Computed values

TlSe-type GaInSe2
functional: HSE
theoretical band gap: 0.22 eV

AlWO4 (Immm)
functional: r²SCAN
net magnetization: 0.00 μ_B/atom

Ba3CeSe7 (Imm2, orthorhombic)
functional: derived from AMSET without the carriers' screening of phonons (r2SCAN's bands fitted to HSE06's, with spin-orbit coupling), and from the phonons' Boltzmann equation (r2SCAN+rVV10)
n-type zT_max at 600 K with κ_lat extrapolated from 300 K: 0.030

Li3Sr2InO4 (R3m), gap: G0W0
functional: G0W0 from r2SCAN
theoretical minimum direct G0W0 band gap without excitonic effects: 2.76 eV

CuTiW3 (P4/nmm, tetragonal)
functional: r²SCAN
E_form: -0.09 eV/atom

CoCr4MnO8 (F-43m, cubic)
functional: r2SCAN+U
net magnetization: 0.29 μ_B/atom

Zr4O5N2 (C2/c)
functional: r²SCAN
E_form: -3.07 eV/atom

Hf3STe5 (P3m1, trigonal)
functional: r²SCAN
E_form: -1.11 eV/atom

B4OsRe (Pmm2, orthorhombic)
functional: r²SCAN
mass density: 12.72 g/cm³
signed distance to the hull of all other phases (positive above): 68 meV/atom
E_coh per atom: 6.99 eV/atom
N(EF): 0.19 per eV per atom

YAl2N3 (Cmc21)
functional: r²SCAN
electronic dielectric constant: 5.05
lowest optical phonon frequency ω_opt(Γ): 151 1/cm
highest phonon frequency at Γ with the non-analytical term correction: 843 1/cm
average frequency of the IR-active modes: 278 1/cm

AgCl (P63/mmc)
functional: r2SCAN, of the electrons alone, at long wavelengths
optical anisotropy Δn: 0.044
refr. index: 1.931
expt.: AgCl (chlorargyrite, Fm-3m): refractive index 2.07 (at 589 nm, cubic)

As5CdCuGe3 (P1, triclinic), temperature: 300
functional: Boltzmann equation in the hybrid HSE06
remark: k-mesh untested
average lattice thermal conductivity at 300 K from the Boltzmann transport equation (HSE06): 7.98 W m-1 K-1
lattice thermal conductivity along the least conductive direction at 300 K (BTE, HSE06): 7.56 W m-1 K-1
lattice thermal conductivity anisotropy ratio κ_max/κ_min at 300 K (BTE, HSE06): 1.12